DFT results

r²SCAN run on monoclinic Pt3RhO5 (space group #10) finished: highest magnetic moment on any atom = 0.22 μ_B, net magnetization = 0.00 T, modulus of the electron spin polarization P(EF) = 3 %, FM stabilisation energy against the most favourable competing order = -7 meV per magnetic atom
r2SCAN+rVV10 run on Co3In3P4 (space group Pmn21) (remark: the magnetic order is undecided) finished: highest magnetic moment on any atom = 0.26 μ_B, net magnetization = 0.01 T, modulus of the electron spin polarization P(EF) = 10 %, FM stabilisation energy against the most favourable competing order = 0.0 meV per magnetic atom
r2SCAN+U run on orthorhombic Ca2VO4 (space group #64) (remark: the magnetic order is undecided) finished: highest magnetic moment on any atom = 0.76 μ_B, net magnetization = 0.00 T, FM stabilisation energy against the most favourable competing order = -1 meV per magnetic atom
HSE run on orthorhombic Y5AsP3 (space group #63) finished: highest magnetic moment on any atom = 0.06 μ_B, net magnetization = 0.00 T